DFT results

formula	space group	functional	result
Y5CS5	C2/m	r²SCAN	electron occupation of the 4d subshell per yttrium atom 1.9; electron occupation of the 2p subshell per carbon atom 3.4; carbon 2p band centre (filled states only, Fermi level at zero) -2.15 eV; electron occupation of the 3p subshell per sulfur atom 4.7; sulfur 3p band centre (filled states only, Fermi level at zero) -4.34 eV
CaCl2N2	C2/m	r²SCAN+rVV10	electron occupation of the 2p subshell per nitrogen atom 3.0; nitrogen 2p band centre (filled states only, valence band top at zero) -3.55 eV; electron occupation of the 3p subshell per chlorine atom 5.7; chlorine 3p band centre (filled states only, valence band top at zero) -0.86 eV
At5K2Na3	C2/m	r²SCAN+rVV10	electron occupation of the 3p subshell per potassium atom 6.0; potassium 3p band centre (filled states only, valence band top at zero) -13.06 eV; electron occupation of the 6p subshell per astatine atom 5.7; astatine 6p band centre (filled states only, valence band top at zero) -1.00 eV
PtCu4Ag	P-1	r²SCAN	electron occupation of the 5d subshell per platinum atom 9.3; platinum 5d band centre (filled states only, Fermi level at zero) -3.13 eV; electron occupation of the 3d subshell per copper atom 9.8; copper 3d band centre (filled states only, Fermi level at zero) -2.63 eV; electron occupation of the 4d subshell per silver atom 9.8; silver 4d band centre (filled states only, Fermi level at zero) -5.17 eV
C13H12AgN3O3	P-1	r²SCAN+rVV10	electron occupation of the 2p subshell per nitrogen atom 3.5; nitrogen 2p band centre (filled states only, valence band top at zero) -5.41 eV; electron occupation of the 1s subshell per hydrogen atom 0.6; hydrogen 1s band centre (filled states only, valence band top at zero) -6.40 eV
Bi3La	I4/mmm	r²SCAN+rVV10	electron occupation of the 5d subshell per lanthanum atom 2.2; electron occupation of the 4f subshell per lanthanum atom 0.2; lanthanum 4f band centre (filled states only, Fermi level at zero) -1.01 eV; electron occupation of the 6s subshell per bismuth atom 1.8; bismuth 6s band centre (filled states only, Fermi level at zero) -10.77 eV; electron occupation of the 6p subshell per bismuth atom 3.2
Cu2MnTe2	F-43m	r²SCAN	electron occupation of the 5p subshell per tellurium atom 4.8; tellurium 5p band centre (filled states only, valence band top at zero) -3.78 eV
Ga5La3Ni	P-62m	r²SCAN	electron occupation of the 4s subshell per gallium atom 1.1; gallium 4s band centre (filled states only, Fermi level at zero) -6.07 eV; electron occupation of the 4p subshell per gallium atom 2.1; gallium 4p band centre (filled states only, Fermi level at zero) -2.33 eV
AgBaGeNaS4	I-4	r²SCAN	electron occupation of the 4p subshell per germanium atom 2.2; electron occupation of the 3p subshell per sulfur atom 5.0; sulfur 3p band centre (filled states only, valence band top at zero) -2.71 eV
Rb2LiNbSe4	Fddd	r²SCAN+rVV10	electron occupation of the 4p subshell per rubidium atom 6.0; rubidium 4p band centre (filled states only, valence band top at zero) -10.65 eV; electron occupation of the 4d subshell per niobium atom 4.0; electron occupation of the 4p subshell per selenium atom 4.7; selenium 4p band centre (filled states only, valence band top at zero) -1.71 eV
B2C2Ca	P4/mbm	r²SCAN	electron occupation of the 2p subshell per boron atom 2.3; electron occupation of the 2p subshell per carbon atom 3.6; carbon 2p band centre (filled states only, Fermi level at zero) -3.83 eV
anti-CdCl2-type Cs2O	R-3m	r²SCAN+rVV10	electron occupation of the 5p subshell per cesium atom 5.9; cesium 5p band centre (filled states only, valence band top at zero) -8.51 eV; electron occupation of the 2p subshell per oxygen atom 5.4; oxygen 2p band centre (filled states only, valence band top at zero) -0.39 eV
Ag3Au4Zn2	C2/m	r²SCAN	electron occupation of the 4d subshell per silver atom 9.9; silver 4d band centre (filled states only, Fermi level at zero) -4.88 eV; electron occupation of the 5d subshell per gold atom 9.8; gold 5d band centre (filled states only, Fermi level at zero) -4.68 eV; electron occupation of the 3d subshell per zinc atom 10; zinc 3d band centre (filled states only, Fermi level at zero) -7.75 eV
CoNb2O9Sr3	C2/m	r²SCAN+U	electron occupation of the 3d subshell per cobalt atom 7.1; cobalt 3d band centre (filled states only, valence band top at zero) -2.42 eV; electron occupation of the 4d subshell per niobium atom 2.6; niobium 4d band centre (filled states only, valence band top at zero) -4.57 eV; electron occupation of the 2p subshell per oxygen atom 5.1; oxygen 2p band centre (filled states only, valence band top at zero) -3.07 eV
Cs2PdPu3O12	R-3	r²SCAN+U	electron occupation of the 5p subshell per cesium atom 5.9; cesium 5p band centre (filled states only, valence band top at zero) -7.18 eV; electron occupation of the 4d subshell per palladium atom 7.8; palladium 4d band centre (filled states only, valence band top at zero) -3.71 eV; electron occupation of the 6d subshell per plutonium atom 1.6; plutonium 6d band centre (filled states only, valence band top at zero) -3.74 eV
NiSn2Y	Cmcm	r²SCAN	electron occupation of the 5p subshell per tin atom 2.9; tin 5p band centre (filled states only, Fermi level at zero) -3.46 eV